DFT results

## amorphous InGaZnO4 of low density (5.24 g/cm³), Zn atom (bonded to 3 O and 1 H; to 4 O without the defect; 1.76 Å from the defect) at an O vacancy holding one H (charge -1; as H on metal; the missing O was bonded to 1 In, 1 Ga and 1 Zn; nearest metals Ga at 1.8 Å, Zn at 2.1 Å, In at 2.3 Å, Zn at 2.9 Å and Zn at 3.2 Å)
LAK on r²SCAN geometries results
remark: such values missed their lab check; a learned potential made the glass; it may ionize in a larger cell; metals trap two of the electrons, and in HSE06 such forms are almost never as stable as charge +1
electric quadrupole interaction constant C_Q(⁶⁷Zn): 24.3 MHz

## Hf₀.₅Zr₀.₅O₂ in the tetragonal P42/nmc phase with 6.25% tin substitution on the cation sublattice, epitaxially strained to the (001) plane of the polar phase at 0% biaxial strain, in its own lowest-energy orientation, single Hf₁₅Zr₁₅Sn₂O₆₄ SQS
HSE06 on r²SCAN+rVV10 geometries results
remark: not checked against measurements
calculated bandgap (counting any defect levels): 5.81 eV

## *Al(CH₃)₂ClI + *TaI₄ → *Ta(CH₃)I₄ + *Al(CH₃)ClI on Al-terminated Al₃Ta(110)
rev-vdW-DF2 results
remark: this method missed its lab check; only an estimate, as no saddle converged
activation barrier with respect to the separately adsorbed reactants: 1.84 eV

## TiO₂ (rutile, P4₂/mnm, clean (110) surface), etch step Br2(g) → Br (on 1 O) + Br (on 1 Ti) (Br2 breaking its Br-Br bond), 1.15 nm^2 surface supercell
transition-state theory on rev-vdW-DF2//r²SCAN+rVV10 results
remark: not checked against measurements; sensitive to the slab's thickness
log10 of the rate per empty site in s⁻¹ for gas-phase reactant at 1 Torr crossing the barrier at 25 °C: -4.5
log10 of the rate per empty site in s⁻¹ for gas-phase reactant at 1 Torr crossing the barrier at 250 °C: -1.9
log10 of the rate per empty site in s⁻¹ for gas-phase reactant at 1 Torr crossing the barrier at 600 °C: -0.3
log10(k/s⁻¹) from the adsorbed state at 25 °C: -2.8
log10(k/s⁻¹) from the adsorbed state at 250 °C: 3.6
log10(k/s⁻¹) from the adsorbed state at 600 °C: 7.0

## Rh(111) with an adatom, reaction RhCl2(CO)2* → RhCl2(CO)2(g) at the added Rh atom (originally bonded to 3 Rh), 1.55 nm² cell
rev-vdW-DF2//r²SCAN+rVV10 results
remark: not checked against measurements; its electronic state is in doubt; r2SCAN+rVV10's magnetism here may be an artefact
desorption energy of the volatile etch product: 5.04 eV

## borophosphosilicate glass (Si₂₈B₆P₄O₇₅, B:P:Si = 3:2:14), one NO molecule, lowest-energy solute site in one amorphous cell, centred 3 Å from the nearest atom of the solute-free host, minimum solute–host separation r(O–O) = 2.86 Å
PBE0-D3(BJ) on r²SCAN+rVV10 geometries results
remark: not checked against measurements; the glass is a bond-switching model; the search can miss sites where the gas takes an electron or reacts
gas insertion energy E_ins (w.r.t. the free gas, negative for binding): -0.27 eV

## HfO₄Zr [Pc, monoclinic], Al-C pair (Al_Hf–C_O), polar orthorhombic phase, Hf and Zr in alternate (001) planes, charge +3, on the O site with 2 Hf at 2.04 to 2.13 Å and 1 Zr at 2.17 Å, atom: Al with 4 O at 1.80 to 1.93 Å, 1 C at 1.96 Å, 1 Hf at 2.89 Å and 1 Zr at 2.91 Å, part of the defect
r²SCAN ΔSCF results
remark: such values missed their lab check, which had only other elements
Al 2p XPS chemical shift vs. Al on the Hf site (q = -1): -0.40 eV
initial-state component of the Al 2p XPS chemical shift, referenced to aluminum substituting for hafnium in the -1 charge state: -0.34 eV
core-hole screening contribution to the Al 2p binding-energy shift with respect to substitutional Al_Hf with charge -1: -0.06 eV

## AlN(10-10), with one OH on each top Al and one H on each top N, after replacing 2.2 OH per nm² by F, reaction OH(surface) + HF(g) → F(surface) + H2O(g), 0.93 nm^2 surface supercell
r²SCAN+rVV10 results
remark: not checked against measurements; the starting surface has a lower form
avg. reaction energy, zero to current coverage: -0.46 eV
coverage-averaged reaction energy, 1.1 nm⁻² → this coverage: -0.48 eV

## H/Si(111), coverage 1.3 H nm⁻², adsorbed on the clean 2×2 adatom/rest-atom reconstruction, reaction H(g) → H(surface), 1.53 nm^2 surface supercell
rev-vdW-DF2//r²SCAN+rVV10 results
remark: r2SCAN+rVV10 missed its lab check on metals
avg. reaction energy, zero to current coverage: -3.19 eV

## wurtzite GaN alloyed with Zn and Si at 8.33% and 8.33% of the cation sites, respectively, single-domain (0001) epitaxial film, 0% biaxial strain, alloy modeled by one Ga₄₀Zn₄Si₄N₄₈ SQS
r²SCAN+rVV10 results
clamped-ion term e33^(0): -0.85 C m⁻²
e33, ionic part: 1.60 C m⁻²
clamped-ion C33: 472 GPa

## unsupported (101) nanosheet comprising 5 cationic layers of t-HfO₂ (P42/nmc), top and bottom surfaces each with 3 NH₃ added per 45 Å², Miller indices of the 3.6 × 3.6 × 5.2 Å cell
r²SCAN+rVV10 results
remark: not checked against measurements; it may have no barrier to the lower form; only metastable
γ_surf (mean of both faces, relative to the crystal and free NH3 at 0 K): 0.37 J/m2
energy with respect to the bulk monoclinic (P21/c) phase and isolated NH₃ at 0 K: 230.5 meV per cation
E_ads per NH₃ on the clean slab (negative if exothermic): -1.106 eV
energy relative to the most stable structure found for this film: 5 meV per cation

## reactant complex of the gas-phase reaction Al(CH3CH(CH3)O)(CH3)2 + HOSiH2OSiH2OH → Al(OSiH2OSiH2OH)(CH3CH(CH3)O)(CH3) + CH4, singlet; second reactant: a molecular model of a pair of neighbouring silanols; surface modeled: silica
PBE0-D3(BJ)//ωB97X-D3(BJ) results
remark: not checked against measurements
relative enthalpy ΔH at 298 K (isolated reactants taken as zero): -123.6 kJ mol⁻¹